First-principles data

Q: What does HSE06 give for AlTlCs$_2$H$_6$ (Fm$\bar{3}$m)?
A: The calculated least direct gap is 2.65 eV, the calculated band gap with spin-orbit coupling is 1.62 eV and the calculated least direct gap with spin-orbit coupling is 2.08 eV.

Task: estimate the r2SCAN result for ZnPdNiCa$_2$ (Imm2).
Answer: field gradient Vzz (Ca) -2.24 ×10²¹ V/m², field gradient's asymmetry (Ca) 0.94, quadrupole coupling size (Ca) 2.21 MHz, highest NQR line (Ca) 0.428 MHz, field gradient Vzz (Ni) -4.49 ×10²¹ V/m² and field gradient's asymmetry (Ni) 0.61

Task: estimate the r2SCAN result for NiBaSi$_2$ (Pmmn) (remark: metallic, and in good metals electrons carry most of the heat).
Answer: bulk over shear modulus 2.29, longitudinal sound speed 4.70 km/s, transverse sound speed 2.47 km/s, mean sound speed 2.76 km/s, Debye temperature 299 K and minimum lattice thermal conductivity 0.71 W/(m K)

Task: estimate the r2SCAN result for AlPd$_8$Ge$_2$ (Immm).
Answer: resistivity times mean free path along worst axis 17.8 ×10⁻¹⁶ Ω m²

Task: estimate the HSE06 result for RbCaYCl6 (P-31c).
Answer: calculated least direct gap 6.89 eV and calculated band gap with spin-orbit coupling 6.85 eV

Task: estimate the r2SCAN result for Ir$_5$NbZr$_6$ (Cmmm).
Answer: states at Fermi level with spin-orbit coupling 0.55 per eV per atom and cohesive energy with spin-orbit coupling 6.76 eV/atom

Q: What does r2SCAN+rVV10 give for Rb2SiTe3 (P-1)?
A: The electrons per atom (filled shells, Rb 4p) is 6.0, the band centre from the valence band top (filled shells, Rb 4p) is -10.83 eV, the electrons per atom (filled shells, Si 3p) is 2.5, the electrons per atom (filled shells, Te 5s) is 1.8, the band centre from the valence band top (filled shells, Te 5s) is -10.07 eV and the electrons per atom (filled shells, Te 5p) is 4.7.

Q: What does r2SCAN give for Ga$_2$Rh$_3$La (P6/mmm)?
A: The nearest neighbours (Rh–Ga) is 2.50 Å and the nearest neighbours (La–Ga) is 3.26 Å.

Q: What does r2SCAN give for IrLa$_3$Sr (Imma)?
A: The colour CIELAB (L*) is 78, the colour CIELAB (a*) is -3, the colour CIELAB (b*) is 6 and the colour CIELAB (C*) is 7.

Task: estimate the r2SCAN result for CoNi3 (P63/mmc).
Answer: permittivity at 633 nm (ε1) -17 and permittivity at 633 nm (ε2) 28

Q: What does r2SCAN give for Ga$_3$Ca$_2$Ge (Cm)?
A: The mean Bader charge (Ca) is 1.33 e, the mean Bader charge (Ga) is -0.53 e and the mean Bader charge (Ge) is -1.07 e.

Q: What does r2SCAN give for Zr3Pt (Cmcm)?
A: The states at the Fermi level per eV per atom of its element (Zr 4d) is 0.99 and the states at the Fermi level per eV per atom of its element (Pt 5d) is 0.21.